{"formula": "SrF₂", "sg": "Fm-3m", "case": "fluorite-type structure, in tension along [100], other stresses relaxed", "xc": "RPBE", "remark": "past the first instability in r2SCAN", "true tensile stress σ at ε = 17.5% [GPa]": 14.8, "true tensile stress σ at ε = 20% [GPa]": 16.6, "true tensile stress σ at ε = 22.5% [GPa]": 18.3, "true tensile stress σ at ε = 25% [GPa]": 19.9, "true tensile stress σ at ε = 27.5% [GPa]": 21.3, "true tensile stress σ at ε = 30% [GPa]": 22.6}
{"formula": "Cu", "sg": "Fm-3m", "case": "in tension along [211], other stresses relaxed", "xc": "r2SCAN", "true tensile stress σ at ε = 1% [GPa]": 1.56, "true tensile stress σ at ε = 2.5% [GPa]": 3.84, "true tensile stress σ at ε = 5% [GPa]": 7.20, "true tensile stress σ at ε = 7.5% [GPa]": 9.97}
{"formula": "In₂O₃", "sg": "Ia-3", "case": "bixbyite-type structure, in tension along [110], other stresses relaxed", "xc": "PBEsol", "true tensile stress σ at ε = 1% [GPa]": 1.59, "true tensile stress σ at ε = 2.5% [GPa]": 3.82, "true tensile stress σ at ε = 5% [GPa]": 7.25, "true tensile stress σ at ε = 7.5% [GPa]": 10.2, "true tensile stress σ at ε = 10% [GPa]": 12.7, "true tensile stress σ at ε = 12.5% [GPa]": 14.7}
{"formula": "Sn", "sg": "I4₁/amd", "case": "white-tin-type structure, in tension along [001], other stresses relaxed", "xc": "PBEsol", "true tensile stress σ at ε = 1% [GPa]": 0.78, "true tensile stress σ at ε = 2.5% [GPa]": 1.78}
{"formula": "Ge₃N₄", "sg": "P6₃/m", "case": "β-Si3N4-type structure, in tension along [2-1-10], other stresses relaxed", "xc": "r2SCAN", "true tensile stress σ at ε = 1% [GPa]": 2.04, "true tensile stress σ at ε = 2.5% [GPa]": 5.75, "true tensile stress σ at ε = 5% [GPa]": 11.7, "true tensile stress σ at ε = 7.5% [GPa]": 17.7, "true tensile stress σ at ε = 10% [GPa]": 23.6, "true tensile stress σ at ε = 12.5% [GPa]": 28.9}
{"formula": "Al₃Ti", "sg": "I4/mmm", "case": "D022 structure, in tension along [110], other stresses relaxed", "xc": "r2SCAN", "remark": "run without spin, though a magnetic state lies lower at the highest stress", "true tensile stress σ at ε = 15% [GPa]": 20.7, "true tensile stress σ at ε = 17.5% [GPa]": 21.1, "true tensile stress σ at ε = 20% [GPa]": 20.6}
{"formula": "BaF₂", "sg": "Fm-3m", "case": "fluorite-type structure, in tension along [100], other stresses relaxed", "xc": "PBEsol", "remark": "past the first instability in r2SCAN", "true tensile stress σ at ε = 47.5% [GPa]": 29.3, "true tensile stress σ at ε = 50% [GPa]": 29.4, "true tensile stress σ at ε = 52.5% [GPa]": 29.4, "true tensile stress σ at ε = 55% [GPa]": 29.1, "true tensile stress σ at ε = 57.5% [GPa]": 28.7}
{"formula": "TaKO₃", "sg": "Pm-3m", "case": "cubic perovskite structure, in tension along [110], other stresses relaxed", "xc": "PBEsol", "remark": "past the first instability in r2SCAN", "true tensile stress σ at ε = 1% [GPa]": 2.82, "true tensile stress σ at ε = 2.5% [GPa]": 6.96, "true tensile stress σ at ε = 5% [GPa]": 13.6, "true tensile stress σ at ε = 7.5% [GPa]": 20.0, "true tensile stress σ at ε = 10% [GPa]": 26.1, "true tensile stress σ at ε = 12.5% [GPa]": 31.7}
{"formula": "Sb₂Te₃", "sg": "R-3m", "case": "tetradymite structure, in tension along [10-10], other stresses relaxed", "xc": "optB88-vdW", "remark": "past the first instability in r2SCAN+rVV10", "true tensile stress σ at ε = 22.5% [GPa]": 5.63, "true tensile stress σ at ε = 25% [GPa]": 5.63, "true tensile stress σ at ε = 26.2% [GPa]": 5.58, "true tensile stress σ at ε = 27.5% [GPa]": 5.37}
{"formula": "ScAl₃", "sg": "Pm-3m", "case": "L12 structure, in uniaxial strain normal to (110), lateral lattice held", "xc": "PBEsol", "remark": "past the first instability in r2SCAN", "true tensile stress σ at ε = 24% [GPa]": 14.4, "true tensile stress σ at ε = 27% [GPa]": 14.8, "true tensile stress σ at ε = 30% [GPa]": 15.2, "true tensile stress σ at ε = 33% [GPa]": 15.5, "true tensile stress σ at ε = 36% [GPa]": 15.5, "true tensile stress σ at ε = 39% [GPa]": 15.4}
{"formula": "SnAg₃", "sg": "Pmmn", "case": "D0a structure, axes b < c < a, in tension along [001], other stresses relaxed", "xc": "r2SCAN", "remark": "past the first instability in r2SCAN", "true tensile stress σ at ε = 17.5% [GPa]": 4.87, "true tensile stress σ at ε = 20% [GPa]": 4.90, "true tensile stress σ at ε = 22.5% [GPa]": 4.88, "true tensile stress σ at ε = 25% [GPa]": 4.84, "true tensile stress σ at ε = 27.5% [GPa]": 4.72}
{"formula": "Sn₄Ni₃", "sg": "C2/m", "case": "Ni3Sn4-type structure, axes b < c < a, β = 105°, in tension along [001], other stresses relaxed", "xc": "r2SCAN", "true tensile stress σ at ε = 1% [GPa]": 1.38, "true tensile stress σ at ε = 2.5% [GPa]": 3.14, "true tensile stress σ at ε = 5% [GPa]": 5.49, "true tensile stress σ at ε = 7.5% [GPa]": 6.93, "true tensile stress σ at ε = 8.8% [GPa]": 7.35, "true tensile stress σ at ε = 10% [GPa]": 7.54}